{"compound": "gray arsenic", "system": "2D slab, 4 layers", "method": "rev-vdW-DF2", "calculated band gap [eV]": 0.00, "observed": "bulk As (grey amorphous): band gap 1.2 eV (300 K)"}
{"compound": "2H-tantalum(IV) sulfide", "space_group": "P6_3/mmc", "system": "2D slab, 4 layers", "method": "PBE+D3(BJ)", "calculated band gap [eV]": 0.00}